First-principles data

PBEsol run on CuAu6 (P4/mmm, No. 123) (remark: without LO-TO splitting) finished: highest Γ-point phonon frequency = 165 cm⁻¹